First-principles data

| crystal | symmetry | system | functional | work function [eV] |
|---|---|---|---|---|
| CoPd3Ni4 intermetallic | No. 139 | (100) facet, 5.5 Å thin film | DFT (r2SCAN) | 4.80 |
| TaPt2Ni intermetallic | No. 59 | (100) facet, 8.8 Å thin film | DFT (r2SCAN) | 5.01 |
| BaMg2AuAg intermetallic | No. 107 | (100) facet, 8.9 Å thin film | PBEsol+D3(BJ) | 3.30 |
| ZrAsS(100) | No. 71 | 7.2 Å thin film | hybrid DFT (HSE06) | 4.23 |